Compound; Symmetry; Method; Theoretical band gap [eV]
orthorhombic Nb3GeN; Cmcm, #63; r2SCAN; 0.00
CH8N4O4S; P-1; HSE06; 7.01